Calculated properties

Calculations on the (110) surface of VRh (space group P4/mmm) (21.0 Å film) with HSE06 hybrid DFT yield a density of electronic states g(E) within roughly 0.2 eV on either side of the Fermi level of 0.762 states/eV per atom.
Calculations on GaCu2Ni5 (space group I4/mmm) with PBEsol+DMFT yield a largest screened d-shell local moment in the paramagnetic phase of 0.188 Bohr magnetons and a maximum equal-time d-shell moment of 1.014 Bohr magnetons.
Calculations on a C_O center in NbO (space group Pm-3m) (1-in-12 replacement) with r2SCAN meta-GGA yield a density of electronic states g(E) within roughly 0.4 eV on either side of the Fermi level of 0.288 states/eV per atom.
With HSE06 hybrid DFT, we obtain for a (11-20) film of IrCo2Ni (about 8 Å thick, with Pt for the outermost Co) (remark: doubtful: the run may have ended in a false, metastable or unconverged electronic or spin state) a density of electronic states g(E) within roughly 0.2 eV on either side of the Fermi level of 0.289 states/eV per atom, a spin polarisation near the Fermi level of -11.20 % and a maximum spin magnetic moment on a single atom of 2.343 Bohr magnetons.
With rev-vdW-DF2, we obtain for Sn2Al2Sr3 (100) (space group Immm) (film 11.1 angstroms in thickness) (remark: doubtful: it includes the strain energy of another functional's geometry) a surface energy of 0.90 J/m².
With r2SCAN meta-GGA, we obtain for a Nb_V center (8-fold site) in Mn4V3Si (space group R-3m) (1-in-12 replacement) (remark: doubtful) a density of electronic states g(E) within roughly 0.4 eV on either side of the Fermi level of 0.417 states/eV per atom, a spin polarisation near the Fermi level of -69.75 %, a net spin magnetic moment per cell of 4.245 Bohr magnetons and a maximum spin magnetic moment on a single atom of 1.472 Bohr magnetons.
With GGA-PBEsol, we obtain for MgCN2 (space group F222) a ρ_calc of 1.913 g/cc, an average nearest-neighbour interatomic distance of 1.438 Å and an average bond length from Mg to its 4 closest atoms of 2.059 Å.
With HLE16, we obtain for CrLi2F6 (space group P42/mnm) a maximum spin magnetic moment on a single atom of 2.432 Bohr magnetons.
Calculations on Au2Sr2Sb (010) (space group Immm) (film 9.9 angstroms in thickness) with r2SCAN+SOC yield a work function Φ of 3.62 eV.
Calculations on a Vac_Sc⁰ center in GaInScN3 (space group C2/m) (24-atom cell, chemical potentials of the pure elements) with LAK (remark: doubtful: it includes the strain energy of another functional's geometry) yield a formation energy E_f of 8.64 eV.
Calculations on a Bi_Si center (site 1 of 3) in Ni2VSi3 (space group P-4m2) (Bi doping level: 8.33%) with DFT-LDA yield a density of electronic states g(E) within roughly 0.4 eV on either side of the Fermi level of 0.702 states/eV per atom.
With GGA-PBEsol, we obtain for a Zr_Ti center in TiNb3C2Ge2 (space group P3m1) (1-in-4 replacement) a density of electronic states g(E) within roughly 0.4 eV on either side of the Fermi level of 0.462 states/eV per atom.
With GGA-PBEsol, we obtain for a sheet of PtInF6 (space group C2/m) (1 layer) a work function Φ of 6.27 eV.
With MACE-MPA-0 (machine-learned potential), we obtain for HgRbCsTe (space group P4222) a formation enthalpy of -0.77 eV/atom.
With PET-MAD-S 1.6+D3(BJ) (machine-learned potential), we obtain for Zn3Hg2S4Se (010) (space group Cm) (film 7.9 angstroms in thickness) a surface energy of 0.49 J/m².
Calculations on Zr3PbSrO8 (space group Cm) with vdW-DF3-opt1 yield an average volume per atom of 15.4 Å3/atom.
With PET-OMAD-S (machine-learned potential), we obtain for InTi4N2S (space group Amm2) an average volume per atom of 12.9 Å3/atom.
With r2SCAN meta-GGA, we obtain for a Te_Pb⁰ center (site 2 of 2) in Pb2TeO5 (space group P-1) (32 atoms/cell) a computed largest Eg near the Fermi energy of 1.939 eV and a computed highest occupied to lowest unoccupied eigenvalue gap of 1.939 eV.
With GGA-PBEsol, we obtain for a Cu_Ag center in Ag2La5Sb (space group I4/mcm) (1-in-8 replacement) a density of electronic states g(E) within roughly 0.4 eV on either side of the Fermi level of 1.303 states/eV per atom.
Calculations on CuLaMgP2 (11-20) (space group P3m1) (film 6.2 angstroms in thickness) with HSE06 hybrid DFT yield a surface energy of 1.01 J/m².
With GGA-PBEsol, we obtain for Cd2SnCaO4 (space group Pmm2) an average volume per atom of 17.6 Å3/atom.
Calculations on an Al_Ga center in GaNb6Ti (space group Amm2) (1-in-4 replacement) with HSE06 hybrid DFT (remark: doubtful: it includes the strain energy of another functional's geometry) yield a substitution energy E_sub of 0.13 eV.
Calculations on Ag2Au2La (100) (space group I4/mmm) (film 10.0 angstroms in thickness) with HSE06 hybrid DFT (remark: doubtful: it includes the strain energy of another functional's geometry) yield a surface energy of 0.97 J/m².
Calculations on CdRbGeAs2 (110) (space group P-1) (film 12.5 angstroms in thickness) with r2SCAN meta-GGA yield an IP of 3.82 eV.